Calculated properties

Crystal  Space group  Theory  Remark  Formation enthalpy [eV per atom]
orthorhombic SnGe₂SiO₈  Cmmm  PBEsol  -  -1.94
In3AlP3As  Pmm2  PBEsol  -  -0.27
tetragonal HfMnIr₂Co₂Al₂  P-4m2  MACE-MPA-0 (machine-learned potential)  -  -0.62
monoclinic Pt₃Ni₃Ge₄  Cm  MS1  doubtful: it includes the strain energy of another functional's geometry  -0.42
tetragonal Rb₂InBr₄Cl  I4mm  r2SCAN  -  -1.68
trigonal TaSn₃S₈  P-3m1  HSE06+D3(BJ)  doubtful: it includes the strain energy of another functional's geometry  -0.71
tetragonal Mn₂InGe  P4/mmm  r2SCAN  doubtful: it relaxed to a cell whose proportions differ from the given one's by over 8%  0.02
monoclinic Sr₂CaI₆  C2/m  PET-OMat-S+D3(BJ) (machine-learned potential)  -  -1.99